{"compound": "FePt2Ni", "space_group": "I4/mmm, tetragonal", "method": "DFT (PBEsol)", "magnetic moment [μB/atom]": 1.06}
{"compound": "C6H8B2O4", "space_group": "P-1", "system": "+2.4% biaxial strain in the (010) plane, other dimensions held", "method": "N12-SX", "calculated smallest direct gap [eV]": 4.485}
{"compound": "LiSb3O8", "space_group": "P21/c, monoclinic", "method": "DD-r²SCANH", "calculated band gap [eV]": 4.30}
{"compound": "Fe9Al2In", "space_group": "P-3m1, trigonal", "method": "hybrid DFT (HSE06)", "volume [Å³/atom]": 13.6}